crystal & space group & system & method & remark & formation energy from the elements [eV per atom] & expt. \\
\hline
La5BiSe4 & I4/m & - & PBEsol & - & -1.81 & - \\
Zr4NbC4 & I4/m & - & WC & doubtful: it includes the strain energy of another functional's geometry & -0.82 & - \\
NbB4 & Immm & - & PBEsol & - & -0.12 & - \\
GaB4NP4 & R3m & - & r2SCAN & - & -0.12 & - \\
Sr6SiGeO2 & P4/mmm & - & HSE06 & - & -1.40 & - \\
Pb3CdS4 & P-43m & - & PET-OMat-S (machine-learned potential) & - & -0.42 & - \\
In6P3NSb2 & P3m1 & - & HSE06 & doubtful: it includes the strain energy of another functional's geometry & -0.04 & - \\
CaBi2TiO6 & R3 & - & HSE06 & - & -2.18 & - \\
MgZnPbCrO6 & R3 & - & LDA & doubtful: it includes the strain energy of another functional's geometry & -1.92 & - \\
FeNi7 & P-6m2 & - & PBEsol & - & -0.02 & - \\
Be4RuGe & F-43m & - & HSE06 & doubtful: it includes the strain energy of another functional's geometry & -0.30 & - \\
NaLiGe2Cl6 & R3 & - & PBEsol & - & -1.23 & - \\
Ti3Zn & I4/mmm & - & PBEsol & - & -0.12 & - \\
Ti2Co4ZnAl & P4/mmm & - & r2SCAN & - & -0.36 & - \\
GeGaPSe & P3m1 & - & PET-OMat-S+D3(BJ) (machine-learned potential) & - & -0.27 & - \\
Zr2HgAl & I4/mmm & - & r2SCAN & - & -0.35 & - \\
Si2GeC3 & Cm & Cm ordered phase, 36% dissimilar pairs & r2SCAN & - & -0.12 & - \\
dinickel phosphide (Ni2P) & I4/mcm & - & r2SCAN & - & -0.28 & Ni2P (hexagonal, P-62m): formation enthalpy = -184.9 kJ/mol, or -0.6388 eV/atom (298 K) \\
Hf2Ti2Ge3 & C2/m & - & r2SCAN & - & -0.50 & - \\
CsRbLa2O4 & P-6m2 & - & r2SCAN & - & -2.87 & - \\
Sr4RhAg3 & R-3m & - & LAK & doubtful: it includes the strain energy of another functional's geometry & -0.20 & - \\
BaRuPF & P4/nmm & - & r2SCAN & - & -2.25 & - \\
HfSnPt2Se8 & P2/m & - & LDA & doubtful: it includes the strain energy of another functional's geometry & -0.56 & - \\
In6GaP2Sb5 & R3m & - & HSE06 & doubtful: it includes the strain energy of another functional's geometry & -0.18 & - \\